DFT results

- Ba2ScZrO6 (Fm-3m): PBEsol lowest ω_opt(Γ) (< 0 if imaginary) 48.85 cm⁻¹
- AgCuIn2Bi2 (#22): HSE06 (remark: doubtful: it relaxed to a cell whose proportions differ from the given one's by over 8%) lowest ω_opt(Γ) (< 0 if imaginary) 40.77 cm⁻¹
- Si3C2 (Cm), -0.8% biaxial strain in the (001) plane: PET-OMAD-S (machine-learned potential) lowest ω_opt(Γ) (< 0 if imaginary) 153.5 cm⁻¹
- scheelite-type BaWO4 (I41/a): PBEsol lowest ω_opt(Γ) (< 0 if imaginary) 58.71 cm⁻¹, average ε∞ 3.548, directionally averaged long-wavelength refractive index 1.884, double refraction (ne − no) 0.003; vs lab value: refractive index = 1.84 (tetragonal, at 1064 nm)